DFT results

r2SCAN meta-GGA gives Sc2ON in Pmmn a magnetic moment of 0.00 μB/atom.

r2SCAN meta-GGA gives MgSiO3 in Pbca a magnetic moment of 0.00 μB/atom.

r2SCAN meta-GGA predicts that trigonal RhLaSeO6 in P312 has a magnetic moment of 0.00 μB/atom.

DFT (PBE) predicts that tetragonal Ir2SrSi2 in I4/mmm has a magnetic moment of 0.00 μB/atom.

r2SCAN meta-GGA gives trigonal MgLaNaH6 in P3m1 a magnetic moment of 0.00 μB/atom.

r²SCAN+rVV10 predicts that monoclinic rubidium disilicate (Rb2Si2O5) in C2/c has a magnetic moment of 0.00 μB/atom.

r2SCAN meta-GGA gives NiRuBeSi in F-43m a magnetic moment of 0.00 μB/atom.

HSE06 hybrid DFT predicts that monoclinic BiAlB2O6 in C2 has a magnetic moment of 0.00 μB/atom.

DFT (PBEsol) gives BaMgTl3 in I-4m2 a magnetic moment of 0.00 μB/atom.

r2SCAN meta-GGA gives trigonal Ba2NaN in P-3m1 a magnetic moment of 0.00 μB/atom.

optB86b-vdW predicts that In2TiO5 in C2 has a magnetic moment of 0.00 μB/atom.

r2SCAN meta-GGA gives rhombohedral EuLi4P2 in R-3m a magnetic moment of 1.00 μB/atom.